PBE+D3(BJ) gives Cd3Hg3S3Te2Se (space group P31m) (remark: doubtful: it includes the strain energy of another functional's geometry) a ΔE_mix vs. P3m1 CdHgSTe and P3m1 CdHgSSe of -1.101 meV per atom.